When C6H12O2N2 [P-1] is calculated with HSE, the calculated Eg^dir is 6.17 eV and the calculated band gap with SOC is 6.01 eV.
When Ca2SiO4 (C2S) [C2/c] is calculated with HSE, the calculated Eg^dir is 6.34 eV and the calculated band gap with SOC is 6.34 eV.
In experiments on LaGaO3 (orthorhombic perovskite, Pnma), the band gap is 4.4 eV. When LaGaO3 (lanthanum gallate) [P4/mbm] is calculated with HSE, the calculated Eg^dir is 5.00 eV and the calculated band gap with SOC is 4.72 eV.
When AlGaSrSe4 [P4/nbm] is calculated with HSE, the calculated Eg^dir is 3.08 eV and the calculated band gap with SOC is 2.72 eV.
When YSiTe3 [P-31m] is calculated with GW (G0W0@r²SCAN), the calculated Eg^dir is 2.09 eV, the QP weight at the VBM is 0.77, the quasiparticle weight at the conduction band minimum is 0.78, the calculated band gap with SOC is 1.65 eV and the calculated minimum direct band gap with spin-orbit coupling is 1.93 eV.
We ran HSE on PuRb2Br6 [Fm-3m] and found that its calculated Eg^dir is 2.35 eV.
When Rb2PdBr4Cl2 [I4/mmm] is calculated with HSE, the calculated Eg^dir is 1.41 eV and the calculated band gap with SOC is 1.20 eV.
We ran r²SCAN+U on PuAlF6 [Fm-3m] and found that its calculated Eg^dir is 2.24 eV and its calculated band gap with SOC is 1.97 eV.